HSE06 at r²SCAN's lattice predicts that Y on Hf's site next to interstitial H in monoclinic HfO2 [P21/c] (charge 0, C1 symmetry) has a H-O bond distance at the defect site of 0.973 Å and a H···A distance (A = nearest acceptor faced by the defect H, here O) of 1.891 Å.

RPBE at r²SCAN's lattice predicts that a missing gallium atom paired with a hydrogen interstitial in monoclinic Ga2O3 (charge -2, at a 4-fold site of Ga, 4-fold site of Ga and a 4-fold site of Ga, C1 symmetry) has a H-O bond distance at the defect site of 0.978 Å and a H···A distance (A = nearest acceptor faced by the defect H, here O) of 2.023 Å.